Formula; Space group; System; Functional; Remark; Result
Zr3S3Se2Te; P3m1; +1.6% biaxial strain parallel to (0001); rev-vdW-DF2; -; "average DOS within approximately ±0.2 eV of the Fermi level 0.216 states/eV per atom; strain energy per atom 4.860 meV per atom; average in-plane stress (tensile positive) 1.901 GPa"
ZrAlGe; Cmcm; -; MS2; -; average DOS within approximately ±0.2 eV of the Fermi level 0.452 states/eV per atom
SrY3Mg4; P4/mmm; using the SrCa3Mg4 cell parameters; PBEsol+U; -; average DOS within approximately ±0.2 eV of the Fermi level 1.239 states/eV per atom
Ti4FeRh; P4/mmm; uniaxial strain ε = -0.5% along [110]; r2SCAN; -; "average DOS within approximately ±0.2 eV of the Fermi level 0.749 states/eV per atom; strain energy per atom 0.306 meV per atom; tension-positive uniaxial stress -0.933 GPa"
yttrium monocarbide; Cmcm; -; HSE06; -; "average DOS within approximately ±0.2 eV of the Fermi level 0.317 states/eV per atom; average Fermi velocity 5.886 10⁵ m/s"
Mn7Sn; I4/mmm; -; r2SCAN; "not the ground state; doubtful"; "average DOS within approximately ±0.2 eV of the Fermi level 0.802 states/eV per atom; electron spin polarization in an energy window around E_F -29.77 %; shear modulus (VRH average) 47.01 GPa; isotropic Young's modulus in the Voigt–Reuss–Hill (VRH) scheme 114.0 GPa; C11 108.7 GPa; C12 27.94 GPa"
ReNb2S3Se3; P3m1; -; r2SCAN+rVV10; -; average DOS within approximately ±0.2 eV of the Fermi level 0.876 states/eV per atom
ZrTa2S2Se4; P3m1; -; TM; -; average DOS within approximately ±0.2 eV of the Fermi level 0.648 states/eV per atom
Y2RuNiGe4; Amm2; -; r2SCAN; -; "average DOS within approximately ±0.2 eV of the Fermi level 0.466 states/eV per atom; shear modulus (VRH average) 27.95 GPa; isotropic Young's modulus in the Voigt–Reuss–Hill (VRH) scheme 77.30 GPa; VRH Poisson's ratio 0.383; polycrystalline longitudinal elastic wave velocity v_l 4.558 km s⁻¹; v_t (polycrystal) 1.988 km s⁻¹"
B3N2As; P3m1; -; PBEsol; -; average DOS within approximately ±0.2 eV of the Fermi level 0.107 states/eV per atom
UFeAl; P-62m; -; mBEEF; doubtful; "average DOS within approximately ±0.2 eV of the Fermi level 1.575 states/eV per atom; electron spin polarization in an energy window around E_F 55.40 %; highest spin magnetic moment among all atomic sites 2.004 μB"
WSn2S6; C2/m; uniaxial strain ε = -2% along [010]; r2SCAN+rVV10; -; "average DOS within approximately ±0.2 eV of the Fermi level 0.509 states/eV per atom; strain energy per atom 3.613 meV per atom; tension-positive uniaxial stress -2.438 GPa"
NbGeO4; Cmmm; +1% biaxial strain parallel to (001); BEEF-vdW; -; "average DOS within approximately ±0.2 eV of the Fermi level 0.267 states/eV per atom; strain energy per atom 2.471 meV per atom; average in-plane stress (tensile positive) 3.812 GPa"
Sc2FeAl4Sn2; I4/mmm; -; vdW-DF-cx; -; average DOS within approximately ±0.2 eV of the Fermi level 0.343 states/eV per atom
LuCrRh6; P4/mmm; -; SCAN; -; average DOS within approximately ±0.2 eV of the Fermi level 0.737 states/eV per atom
cupric sulfide; C2/m; -; r2SCAN; -; "average DOS within approximately ±0.2 eV of the Fermi level 0.343 states/eV per atom; average Fermi velocity 4.850 10⁵ m/s"
La6C2SnSb; Fm-3m; -; LAK; -; average DOS within approximately ±0.2 eV of the Fermi level 0.614 states/eV per atom
EuPtAl2; R3m; -; PBEsol+SOC; doubtful; average DOS within approximately ±0.2 eV of the Fermi level 1.623 states/eV per atom
Zr2PtPd; P21/m; -; PBEsol; doubtful; average DOS within approximately ±0.2 eV of the Fermi level 0.527 states/eV per atom
Mg3Y4Co2; P2/m; uniaxial strain ε = -0.75% along [100]; PBEsol; -; "average DOS within approximately ±0.2 eV of the Fermi level 0.907 states/eV per atom; strain energy per atom 0.145 meV per atom; tension-positive uniaxial stress -0.228 GPa"
TiMoCo6; P-6m2; -; PBEsol; -; average DOS within approximately ±0.2 eV of the Fermi level 0.934 states/eV per atom
Pt5Ag; P4/mmm; -; rSCAN; -; average DOS within approximately ±0.2 eV of the Fermi level 1.353 states/eV per atom
CoNiRhSe4; Cm; -; r2SCAN; -; average DOS within approximately ±0.2 eV of the Fermi level 0.535 states/eV per atom
TiNi2Si3; R3m; under 3 GPa pressure; PBEsol; -; average DOS within approximately ±0.2 eV of the Fermi level 0.289 states/eV per atom